Simulation summary

- (11-23)[1-100] symmetric tilt grain boundary in AlB2-type TiB2: RPBE (remark: not checked against measurements) work of separation 3.80 J/m²
- CH3CH2CHC adsorbed on Si-terminated Mo3Si(110): rev-vdW-DF2 net Bader charge on the adsorbate -1.20 e, work function change on adsorption (one adsorbate per 1.35 nm²) -0.22 eV, highest harmonic wavenumber of the adsorbate 3011 cm-1
- amorphous Al2O3 surface with an OH density of 7.2 nm⁻², reaction O-H* + MoO2Cl2 → O-MoO2Cl* + HCl at a full inhibitor layer of hexamethyldisilazane (bound by SiMe3(NHSiMe3) + H* → SiC3H9* + SiC3H11N; 2.7 per nm²), less one molecule per cell,, 1.11 nm² supercell, gas pressure 10 Pa: transition-state theory on r2SCAN+rVV10 (remark: not checked against measurements; one patch of a glass that a learned potential made; the slab has a lower form; with estimated vibrations) Arrhenius activation energy of the reaction from the adsorbed state (400 °C) 1.18 eV, log10 of the prefactor of the reaction from the adsorbed state in s⁻¹ (400 °C) 13.2, log10 of the rate constant of the reaction from the adsorbed state in s⁻¹ (400 °C) 4.4, log10 of the reverse rate constant in s⁻¹ (400 °C) 8.7, Arrhenius activation energy of desorption of the gaseous product (400 °C) 0.37 eV, log10 of the prefactor of desorption of the gaseous product in s⁻¹ (400 °C) 15.6
- gaseous ZrBr4, name: zirconium tetrabromide: binary-encounter-Bethe (BEB) theory on Hartree-Fock orbitals with an ωB97M-V threshold (remark: not checked against measurements; Hartree-Fock's electronic state may differ from DFT's) total electron-impact ionization cross section at 100 eV 17.7 Å², total electron-impact ionization cross section at 200 eV 13.4 Å², total electron-impact ionization cross section at 500 eV 7.56 Å², total electron-impact ionization cross section at 1000 eV 4.51 Å²
- hafnium ad-atom on a single freestanding sheet of 2H-phase WSe2: dielectric-dependent range-separated hybrid r2SCAN most stable charge with Fermi level in mid gap 1 e, highest stable charge 1 e, lowest stable charge -1 e
- gas-phase unimolecular decomposition of the RhH(PF3)2 cation to Rh(PF3)2 + H⁺: ωB97M-V//ωB97X-D3(BJ) (remark: not checked against measurements) dissociation energy at 0 K 8.32 eV
- monoclinic hafnium oxide [No. 14], substitutional Al impurity at the Hf site paired with a substitutional F impurity at the O site, charge +1, spin 1/2, on the O site with 3 Hf at a mean 2.08 Å, about C1 symmetry, nucleus: Al with 5 O at 1.84 to 2.00 Å, part of the defect, 2.91 Å from the atom with the most spin: PBEsol on HSE06 geometries (remark: a lower, rearranged state exists) quadrupole coupling eQVzz/h of ²⁷Al 9.81 MHz, net spin on the atom (in its Voronoi cell) -0.002 electrons
- Si(nPr)(OMe)3 adsorbed on bare Mo(110), molecular adsorption, coverage 0.65 nm⁻²: r2SCAN+rVV10 (remark: at best metastable, as a reacted form is lower in r2SCAN+rVV10) deformation energy of the surface 0.13 eV, deformation energy of the adsorbate 0.38 eV, interaction energy of the deformed adsorbate and surface -2.45 eV, nonlocal dispersion term of the adsorption energy -0.80 eV